Formula  Symmetry  System  Method  Substitution energy E_sub [eV]
Cu2Al3  P-3m1  As substituting for Al (6-fold site), 1 in 18  SevenNet-0 (machine-learned potential)  1.20